Simulation summary

| compound | space group | system | theory | remark | result |
|---|---|---|---|---|---|
| bare Al(111) surface | - | surface Al atom (bonded to 8 Al, and to O of the adsorbate; level with the adsorbate-free surface's top heavy atom; one of 2 alike) beside the adsorbed product of the step OMe* → H2C=O* + H* (earlier: OMe is adsorbed alone), at a coverage of 0.91/nm² | RPBE ΔSCF on r²SCAN+rVV10 geometries | its lab check passed, but had no case like this; the product may have lower forms | Al 2p3/2 core-level binding energy (CLBE, Fermi-level reference, aligned to one measured peak) 73.13 eV; XPS chemical shift of Al 2p3/2 from the substrate component 0.48 eV |
| Al(CH3)2Cl adsorbed on Al-terminated Al3Ta(110) precovered with 7.2 Br per nm² | - | lateral cell area: 1.4 nm² | rev-vdW-DF2 | this method missed its lab check on clean surfaces; the surface itself rearranges; the layer rearranges into a lower form than its reference; may include a further rebuilding of the surface | E_ad (negative = bound) -0.56 eV |
| ZnSe (space group F-43m) doped with Cu to 1.4×10²¹ cm⁻³ (6.25% substitution of Zn) | - | neutral dopants in a periodic supercell, undoped r2SCAN lattice parameters, without SOC | DFT (r2SCAN) | not checked against measurements; one dopant per cell can't show mixed charge states | number of free holes per dopant atom 1 |
| Ga vacancy near the interface of coherently strained Al0.25Ga0.75N on GaN(0001) | - | 4.2 Å into Al0.25Ga0.75N off interface 1, where GaN presents its Ga face (0001) to Al0.25Ga0.75N, 4×N coordination | DFT (r2SCAN) | one site in one model; one charge is only metastable; the defect moves or rebonds away from this site; not converged with the cell's size; the same calculation in HSE06 missed its lab check | ε(+4/+3) − E_VBM, GaN -0.43 eV |
| a free-standing (101) film of 6 cation layers cut from tetragonal (P42/nmc) Hf0.5Zr0.5O2 | - | indexed on a 3.6 × 3.6 × 5.2 Å cell, Hf and Zr in alternate planes, bare, doped with 1 Ta for Hf and 1 N for O per 45 Å² cell, dopants in the second cation layer | r²SCAN on r²SCAN+rVV10 geometries | the same calculation in r2SCAN+rVV10 missed its lab check; the doped film is only metastable; the doped film is only metastable with the dopants in the middle | Ta segregation energy relative to the central layer of the film, negative for favorable segregation -0.393 eV per Ta |
| reaction Ru(EtCp)* → Ru(cyclo[C(CH2CH2)CHCHCHCH])* + H* on Al/Ru-terminated RuAl(110) | - | - | r²SCAN+rVV10//rev-vdW-DF2 | the same calculation in rev-vdW-DF2 missed its lab check; the slab's lower magnetic state isn't used | E_a from the adsorbed reactant 0.63 eV |
| amorphous In-Ga oxide (In:Ga = 1:1) | - | O atom (bonded to 2 In and 1 Ga; 2.96 Å from the defect) (the higher in shift of 2 such) at interstitial H (charge -1; as H on metal; nearest metals In at 1.8 Å, In at 2.0 Å, Ga at 3.1 Å, Ga at 3.5 Å and Ga at 3.7 Å) | DFT (r2SCAN) | not checked against measurements; a learned potential made the glass; usually not the lowest form at this charge; without the cell's charged background, about 0.2 eV higher per unit of positive charge; with the core hole its sign may differ | initial-state oxygen 1s core-electron binding energy minus its mean value in the film without defects -0.10 eV; initial-state O 1s core-level binding energy shift relative to the same atom in the defect-free structure -0.15 eV |
| 4H-SiC | P63mc | Si-site Cd, 4H polytype, charge 0, spin 1, on the hexagonal site of Si, about Cs symmetry, nucleus: C with 4 Si at 1.88 to 1.89 Å, 2.89 Å from the atom with the most spin, mean of 2 alike | DD-PBE0 on HSE06 geometries | - | isotropic ¹³C hyperfine coupling constant 4.86 MHz; ¹³C anisotropic hyperfine parameter b (A∥ = a + 2b) 4.25 MHz; ∫(ρ↑ − ρ↓) dV over the atom's Voronoi cell 0.073 electrons |
| Au substituting for Ru in amorphous Ru80P20 | - | sample mean, one value per site | RPBE on r²SCAN geometries | not checked against measurements; a learned potential made the glass; sites were chosen for an easy hop of the host's atom | attractive interaction energy with a neighbouring Ru vacancy (negative if repulsive) 0.42 eV; ΔE‡ for the hop into a neighboring Ru vacancy 0.57 eV |
| (101) surface of α-cristobalite SiO2 with a single-silanol density of 4.9 nm⁻² | - | C atom (in C10H18HfNO; bonded to 3 H and C; one of 2 alike) of the adsorbed product of the step O-Hf(C5H5)(NMe2)2* + iPrOH → O-Hf(C5H5)(NMe2)(OiPr)* + HNMe2 (earlier: HfCp(NMe2)3 binds at O-H and loses NMe2 as HNMe2), at a coverage of 0.61/nm² | PBEsol ΔSCF on r²SCAN+rVV10 geometries | not checked against measurements; the product may have lower forms | carbon 1s binding-energy shift relative to gas-phase (CH3)2CHOH C bonded to 3 H and C, averaged over 2 such atoms -0.66 eV |
| one Nb atom on free-standing monolayer 1H-MoS2 with three empty S columns about one ring | - | - | RPBE on r²SCAN+rVV10 geometries | not checked against measurements; leaving the opening costs more | energy barrier for passing through the monolayer from the landing site 2.53 eV |
| GaN(10-10), bare before modification, with each of 4.1 N per nm² replaced by 3 Br | - | A = 0.99 nm² per surface cell | rev-vdW-DF2//r²SCAN+rVV10 | a rebuilt layer, which a real surface needn't reach | modification-induced vacuum level shift, measured against the potential deep inside the slab 1.00 eV |